Calculated properties

When the gas-phase protolysis Ni(acac)2 + (CH3)3CNH2 → Ni((CH3)3CNH)(acac) + Hacac (Hacac: acetylacetone (enol), acac: acetylacetonate) is calculated with PBE0-D3(BJ)//ωB97X-D3(BJ) (remark: the same calculation in ωB97M-V missed its lab check on transition metals' reaction enthalpies; a ground state's spin is unsure), the heat of reaction ΔH at 298 K is 108.9 kJ mol⁻¹.
When the gas-phase ligand exchange Ir(acac)(CO)2 + TiCl4 → IrCl(CO)2 + Ti(acac)Cl3 (acac: acetylacetonate) is calculated with r2SCAN-D4//ωB97X-D3(BJ) (remark: not checked against measurements), the heat of reaction ΔH at 298 K is 56.0 kJ mol⁻¹.
When the gas-phase proton-transfer reaction TiBr2Cl2 + HCl → TiBrCl3 + HBr is calculated with r2SCAN-D4//ωB97X-D3(BJ) (remark: the same calculation in ωB97M-V missed its lab check on transition metals' reaction enthalpies), the heat of reaction ΔH at 298 K is -0.1 kJ mol⁻¹.
When the gas-phase proton-transfer reaction SiH2(CH3)2 + H2 → SiH3CH3 + CH4 is calculated with PW6B95-D3(BJ)//ωB97X-D3(BJ), the heat of reaction ΔH at 298 K is -16.7 kJ mol⁻¹.
We ran PW6B95-D3(BJ)//ωB97X-D3(BJ) on the gas-phase protolysis Zr(NH2)Cl3 + NH3 → Zr(NH2)2Cl2 + HCl (remark: the same calculation in ωB97M-V missed its lab check on transition metals' reaction enthalpies) and found that its heat of reaction ΔH at 298 K is 87.2 kJ mol⁻¹.
When the vapor-phase conversion of Ni(CO)3 into NiHBr(CO)3 via HBr oxidative addition is calculated with r2SCAN-D4//ωB97X-D3(BJ) (remark: the same calculation in ωB97M-V missed its lab check on transition metals' reaction enthalpies), the heat of reaction ΔH at 298 K is -5.0 kJ mol⁻¹.
We ran CCSD(T)//ωB97X-D3(BJ) on the O-atom transfer Rh(CH2CHCH2)(CO)2(g) + N2O(g) → RhO(CH2CHCH2)(CO)2(g) + N2(g) (remark: the same calculation in ωB97M-V missed its lab check on transition metals' reaction enthalpies; a species has a lower, rearranged form) and found that its heat of reaction ΔH at 298 K is -8.9 kJ mol⁻¹.
When the gas-phase proton-transfer reaction SiHF2N(CH3)2 + HF → SiF3N(CH3)2 + H2 is calculated with CCSD(T)//ωB97X-D3(BJ), the heat of reaction ΔH at 298 K is -143.5 kJ mol⁻¹.
When the gas-phase oxygen transfer Ir(Me-amd)(CO) + N2O → IrO(Me-amd)(CO) + N2 (Me-amd: N,N'-dimethylacetamidinate) is calculated with PBE0-D3(BJ)//ωB97X-D3(BJ) (remark: the same calculation in ωB97M-V missed its lab check on transition metals' reaction enthalpies; strong spin-orbit coupling is left out), the heat of reaction ΔH at 298 K is -197.8 kJ mol⁻¹.
When the gas-phase proton-transfer reaction Ta(CH3)Cl2I2 + HI → TaCl2I3 + CH4 is calculated with r2SCAN-D4//ωB97X-D3(BJ) (remark: the same calculation in ωB97M-V missed its lab check on transition metals' reaction enthalpies), the heat of reaction ΔH at 298 K is -126.8 kJ mol⁻¹.
When the gas-phase proton-transfer reaction Ni(OH)Cl + H2O → Ni(OH)2 + HCl is calculated with PBE0-D3(BJ)//ωB97X-D3(BJ) (remark: the same calculation in ωB97M-V missed its lab check on transition metals' reaction enthalpies), the heat of reaction ΔH at 298 K is 75.9 kJ mol⁻¹.
When the gas-phase oxidative addition Rh(EtCp)(CO) + SiH2Cl2 → RhH(SiHCl2)(EtCp)(CO) is calculated with ωB97M-V//ωB97X-D3(BJ) (remark: this method missed its lab check on transition metals' reaction enthalpies), the heat of reaction ΔH at 298 K is -229.3 kJ mol⁻¹, the Gibbs free energy change for the reaction at 100 °C and 1 bar is -157.3 kJ mol⁻¹, the Gibbs free energy change for the reaction at 200 °C and 1 bar is -137.1 kJ mol⁻¹, the Gibbs free energy change for the reaction at 300 °C and 1 bar is -116.9 kJ mol⁻¹ and the Gibbs free energy change for the reaction at 400 °C and 1 bar is -96.7 kJ mol⁻¹.
We ran PBE0-D3(BJ)//ωB97X-D3(BJ) on the homogeneous gas reaction in which NiCl2 and Ga(CH3)3 swap ligands to yield Ni(CH3)Cl and Ga(CH3)2Cl (remark: not checked against measurements) and found that its heat of reaction ΔH at 298 K is 5.9 kJ mol⁻¹.
When the gas-phase silylation MoH2(EtCp)2 + SiH4 → MoH(EtCp)2(SiH3) + H2 is calculated with r2SCAN-D4//ωB97X-D3(BJ) (remark: not checked against measurements), the heat of reaction ΔH at 298 K is -26.2 kJ mol⁻¹.
When the gas-phase proton-transfer reaction SiF4 + PH3 → PH2SiF3 + HF is calculated with PBE0-D3(BJ)//ωB97X-D3(BJ), the heat of reaction ΔH at 298 K is 115.9 kJ mol⁻¹.
When the vapor-phase conversion of Pt(CH2CHCH2)2 into PtH(CH2CHCH2)2(OH) via H2O oxidative addition is calculated with r2SCAN-D4//ωB97X-D3(BJ) (remark: the same calculation in ωB97M-V missed its lab check on transition metals' reaction enthalpies; the path may end in a higher isomer of the product), the heat of reaction ΔH at 298 K is 96.2 kJ mol⁻¹.
When the homogeneous gas reaction in which In(C2H5)F2 and Zn(C2H5)2 swap ligands to yield In(C2H5)2F and Zn(C2H5)F is calculated with PW6B95-D3(BJ)//ωB97X-D3(BJ) (remark: not checked against measurements), the heat of reaction ΔH at 298 K is -34.7 kJ mol⁻¹.
We ran PW6B95-D3(BJ)//ωB97X-D3(BJ) on the Pt(CH2)(CH3)(CO)2 + OH abstraction channel of the gas-phase O + Pt(CH3)2(CO)2 reaction (remark: the same calculation in ωB97M-V missed its lab check on transition metals' reaction enthalpies) and found that its heat of reaction ΔH at 298 K is -21.4 kJ mol⁻¹.
When the vapor-phase conversion of Ir(CH2CHCH2)(CO)3 into Ir(CH2CHCH2)(C2H5)I(CO)3 via CH3CH2I oxidative addition is calculated with PW6B95-D3(BJ)//ωB97X-D3(BJ) (remark: the same calculation in ωB97M-V missed its lab check on transition metals' reaction enthalpies), the heat of reaction ΔH at 298 K is -38.4 kJ mol⁻¹.
We ran PBE0-D3(BJ)//ωB97X-D3(BJ) on the gas-phase protolysis Mo((CH3)3CN)2(N(CH3)2)2 + CH3OH → Mo((CH3)3CN)2(N(CH3)2)(CH3O) + HN(CH3)2 (remark: the same calculation in ωB97M-V missed its lab check on transition metals' reaction enthalpies) and found that its heat of reaction ΔH at 298 K is -22.7 kJ mol⁻¹.
When the gas-phase protolysis Si(CH3)3(N(CH3)2) + CH3C(O)OH → Si(CH3)3(OC(CH3)(O)) + HN(CH3)2 is calculated with PBE0-D3(BJ)//ωB97X-D3(BJ), the heat of reaction ΔH at 298 K is -46.2 kJ mol⁻¹.
When the homogeneous gas reaction in which SiHBr3 and AlH3 swap ligands to yield SiH2Br2 and AlH2Br is calculated with ωB97M-V//ωB97X-D3(BJ) (remark: not checked against measurements), the heat of reaction ΔH at 298 K is -75.6 kJ mol⁻¹, the Gibbs free energy change for the reaction at 100 °C and 1 bar is -83.0 kJ mol⁻¹, the Gibbs free energy change for the reaction at 200 °C and 1 bar is -85.2 kJ mol⁻¹, the Gibbs free energy change for the reaction at 300 °C and 1 bar is -87.3 kJ mol⁻¹ and the Gibbs free energy change for the reaction at 400 °C and 1 bar is -89.4 kJ mol⁻¹.
When the protonolysis reaction RhCl(PF3)2 + (CH3)2NNH2 → Rh(CH3N(CH3)NH)(PF3)2 + HCl in the gas phase is calculated with ωB97M-V//ωB97X-D3(BJ) (remark: this method missed its lab check on transition metals' reaction enthalpies), the heat of reaction ΔH at 298 K is -14.9 kJ mol⁻¹, the Gibbs free energy change for the reaction at 100 °C and 1 bar is 0.4 kJ mol⁻¹, the Gibbs free energy change for the reaction at 200 °C and 1 bar is 4.7 kJ mol⁻¹, the Gibbs free energy change for the reaction at 300 °C and 1 bar is 8.9 kJ mol⁻¹ and the Gibbs free energy change for the reaction at 400 °C and 1 bar is 13.0 kJ mol⁻¹.
When the homogeneous gas reaction in which ReF6 and BH3 swap ligands to yield ReHF5 and BH2F is calculated with PW6B95-D3(BJ)//ωB97X-D3(BJ) (remark: not checked against measurements; strong spin-orbit coupling is left out), the heat of reaction ΔH at 298 K is -67.4 kJ mol⁻¹.